DFT results

[PBEsol] (010) Si4TiZr surface (Amm2), t_film = 9.0 Å: surface energy γ = 2.14 J/m2
[MACE-MPA-0+D3(BJ) (machine-learned potential)] (10-10) delafossite CuInO2 surface, t_film = 4.8 Å: surface energy γ = 1.50 J/m2
[PBEsol+D3] wurtzite AlP (P63mc), (10-10) surface, 6.7 Å film (remark: doubtful: it includes the strain energy of another functional's geometry): surface energy γ = 1.02 J/m2
[PET-OMAD-S (machine-learned potential)] (100) AgC2ZnZr surface (I-4m2), t_film = 6.1 Å: surface energy γ = 0.90 J/m2
[RPBE] (100) BaPtSi3 surface (I4mm), t_film = 8.8 Å (remark: doubtful: it includes the strain energy of another functional's geometry): surface energy γ = 0.60 J/m2
[MACE-MPA-0 (machine-learned potential)] (11-20) C2Si surface (P3m1), t_film = 8.8 Å: surface energy γ = 1.18 J/m2
[vdW-DF-C09] zinc-blende InSb (F-43m), (110) surface, 9.2 Å film: surface energy γ = 0.53 J/m2
[PBE+D3] (11-20) CdMgSTe surface (P3m1), t_film = 4.3 Å (remark: doubtful: it includes the strain energy of another functional's geometry): surface energy γ = 0.42 J/m2